We ran DFT-PBEsol on W3Nb3Co7 (space group R3m, rhombohedral) and found that its atomic volume is 12.8 Å³ per atom.

When Sb2Te (space group Cmce) (at 6 GPa) is calculated with DFT-PBEsol, the DOS within ~0.4 eV of EF is 0.421 states/eV per atom.